Computed values

compound	case	theory	remark	d_min(Al–Ir), adsorbate Al to surface Ir [Å]	minimum Al(ads)-Al(surf) bond distance [Å]	d_min(C–Ir), adsorbate C to surface Ir [Å]	d_min(C–Al), adsorbate C to surface Al [Å]	d_min(H–Al), adsorbate H to surface Al [Å]	d_min(Cl–Ir), adsorbate Cl to surface Ir [Å]
Al(CH₃)₂Cl adsorbate on the IrAl(110) slab with mixed Al–Ir termination and a pre-existing F adlayer of 9.8 atoms/nm²	surface cell area 1.02 nm²	rev-vdW-DF2	the surface itself rearranges; the layer rearranges into a higher form than its reference, and a lower one may exist; an adsorbed state may be short-lived; it may split as it lands; the layer has a lower arrangement that the search missed; the search may have missed a lower arrangement of the layer; may include a further rebuilding of the surface	2.74	2.88	2.27	2.39	2.00	2.44